DFT results

Within DFT-HSE06, Si on B's site next to a vacancy of N in BN (space group F-43m) (charge 0, spin 1, about C3v symmetry, nucleus: B with 4 N at 1.55 to 1.58 Å, 2.65 Å from the atom with the most spin, mean of 6 alike) (remark: in a test radical the isotropic part was over 25% off the all-electron value) is found to have an a_iso(¹¹B) of 2.40 MHz and a b(¹¹B) (A∥ = a + 2b) of 0.71 MHz.